We ran r2SCAN meta-GGA on CuDySi2Zn in No. 119 and found that its shear modulus is 57 GPa and its Young's modulus is 147 GPa. We ran r2SCAN meta-GGA on Ba4FGe4H5Pd2Rh2Sr in No. 44 and found that its shear modulus is 25 GPa and its Young's modulus is 65 GPa. When Zr4Ru7As6 in Im-3m is calculated with r2SCAN meta-GGA, the shear modulus is 95 GPa and the Young's modulus is 246 GPa. When ScInO3 in R-3 is calculated with r2SCAN meta-GGA, the shear modulus is 77 GPa and the Young's modulus is 204 GPa. When Ga9O16Zn3 in No. 115 is calculated with r2SCAN meta-GGA, the shear modulus is 81 GPa and the Young's modulus is 213 GPa. When B2CTa2 in No. 166 is calculated with r2SCAN meta-GGA, the shear modulus is 213 GPa and the Young's modulus is 525 GPa. When Be2MgS3 in No. 9 is calculated with r²SCAN+rVV10, the shear modulus is 42 GPa and the Young's modulus is 106 GPa. When Sc2SnTe in No. 166 is calculated with r²SCAN+rVV10, the shear modulus is 35 GPa and the Young's modulus is 90 GPa. We ran r²SCAN+U on O6Pb2TiV in No. 107 and found that its shear modulus is 46 GPa and its Young's modulus is 113 GPa. We ran r²SCAN+rVV10 on AlB2-type BaGa2 in P6/mmm and found that its shear modulus is 29 GPa and its Young's modulus is 71 GPa. When B2MgSe4 in No. 82 is calculated with r²SCAN+rVV10, the shear modulus is 31 GPa and the Young's modulus is 81 GPa. When C6Ca3Mg2P4Y in No. 156 is calculated with r2SCAN meta-GGA, the shear modulus is 53 GPa and the Young's modulus is 132 GPa.